Calculated properties

Within RPBE on rescaled r2SCAN geometries, the defect pair of titanium and off-center fluorine, each replacing one ruthenium atom, in Ru (elemental ruthenium) (space group P6$_{3}$/mmc, #194) (96-site supercell, 3.11 Å apart, on lattice sites 2.65 Å apart, sharing no host neighbours, F beside 3 Ru) (remark: the same calculation in r2SCAN missed its lab check on indium's pairs in Cu and Ag; may include binding to the vacancy beside F; the interaction reaches far, so further shells and periodic images may matter) is found to have a binding energy (positive if they attract) of 0.082 eV.